1. Ag1 S2 Sc1 [R3̄m]: r²SCAN net spin moment 0.00 μ_B/atom
2. ThCr2Si2-type PrCo₂Si₂: GGA-PBE B_0 130 GPa
3. Al1 B4 H16 Li1 [P4̄]: r2SCAN+rVV10 theoretical bandgap energy 6.26 eV
4. MnPO4 [C2/c]: r2SCAN+U+rVV10 site magnetic moment (max.) 3.32 Bohr magnetons, volume magnetization μ_0M 0.72 T, ferromagnetic stabilization energy relative to the lowest competing magnetic order 5.1 meV per magnetic atom
5. Fe1 O5 Sr4 [Pmmm]: r2SCAN+rVV10 V/N 15.7 Å³ per atom
6. Lu1 Pd1 Zn1 [P6̄2m]: GGA-PBE formation energy per atom -0.73 eV atom⁻¹
7. Cd1 Mg2 Sb2 [P3m1]: HSE theoretical bandgap energy 0.18 eV
8. Se4 Ta1 W1 [Pmma]: r2SCAN+rVV10 (remark: the magnetic order is undecided) site magnetic moment (max.) 0.12 Bohr magnetons, volume magnetization μ_0M 0.04 T, magnitude of the spin polarisation of the Fermi-level density of states 14 %, ferromagnetic stabilization energy relative to the lowest competing magnetic order 1 meV per magnetic atom
9. Ge1 Se3 Sr1 Th2 [Cc]: HSE theoretical bandgap energy 0.77 eV
10. orthorhombic perovskite YbCrO₃: r2SCAN+U site magnetic moment (max.) 2.33 Bohr magnetons, volume magnetization μ_0M 0.00 T, ferromagnetic stabilization energy relative to the lowest competing magnetic order -33 meV per magnetic atom; vs measured: ordered moment 2.8 μB (for Cr, 4.2 K)
11. Co3 O4 [Fd3̄m]: r²SCAN theoretical minimum direct energy gap 1.32 eV
12. Eu1 O6 Ta2 [Pnma]: r²SCAN ρ_calc 8.67 g/cm3, energy relative to the most stable decomposition products -34 meV atom⁻¹, cohesive energy (E_coh) 7.19 eV atom⁻¹
13. Be1 Fe1 Ir1 V1 [F4̄3m]: r²SCAN formation energy per atom -0.40 eV atom⁻¹
14. Au1 La1 Si1 [P6₃/mmc]: r²SCAN ρ_calc 8.60 g/cm3, cohesive energy (E_coh) 4.94 eV atom⁻¹, total density of states (TDOS) at E_F 0.505 per eV per atom
15. Ni1 S8 Zr4 [P3m1]: r²SCAN net spin moment 0.00 μ_B/atom
16. B3 Mn3 O12 Si2 [Ia3̄d]: r2SCAN+U (remark: the magnetic order is undecided) net spin moment 0.70 μ_B/atom
17. Cl6 Cs2 Fe1 Mn1 [C2/m]: r2SCAN+U ρ_calc 3.58 g/cm3, energy relative to the most stable decomposition products 8 meV atom⁻¹
18. Ba1 Bi2 Mg1 Mn1 [P3̄m1]: r²SCAN net spin moment 0.00 μ_B/atom
19. Mn2OS [P-4m2]: GGA-PBE site magnetic moment (max.) 3.45 Bohr magnetons, volume magnetization μ_0M 0.00 T, ferromagnetic stabilization energy relative to the lowest competing magnetic order -452 meV per magnetic atom
20. Be2 F5 Tl1 [P31m]: r2SCAN+rVV10 net spin moment 0.00 μ_B/atom
21. Al3 O6 Rh1 [P1̄], no spin: r2SCAN+rVV10 V/N 9.0 Å³ per atom
22. Ce1 Co3 Si2 [P6/mmm]: GGA-PBE formation energy per atom -0.64 eV atom⁻¹
23. cubic Na₂S: GGA-PBE net spin moment 0.00 μ_B/atom
24. galenobismutite (PbBi₂S₄): r2SCAN+rVV10 net spin moment 0.00 μ_B/atom